First-principles data

According to AM05, Cu4NiZr [F-43m] has a density of states within about 0.2 eV of the Fermi energy of 0.418 states/eV per atom. At the GGA-PBEsol level, CsAgZnTe2 [I-4m2] shows a me* of 0.16 m0. At the HSE level, ClLaSe [Pnma] (at the lattice parameters of LaTeCl) shows a calculated minimum direct energy gap of 2.527 eV. According to LDA, CoGa [R-3m] has a density of states within about 0.4 eV of the Fermi energy of 0.627 states/eV per atom. At the GGA-PBEsol level, YSn [Cmcm] shows a density of states within about 0.2 eV of the Fermi energy of 0.544 states/eV per atom and an average vF of 4.678 10⁵ m/s. At the HSE level, AgCoTe4 [P2/m] (external pressure of 1 GPa) (remark: without LO-TO splitting) shows a maximum zone-center phonon frequency (no LO-TO splitting) of 260 cm-1. At the GGA-PBEsol level, C4TaTi2W [R3m] shows a bulk modulus of 313 GPa. At the GGA-PBEsol level, InV3 [P4/mmm] shows an average volume per atom of 14.8 A^3/atom.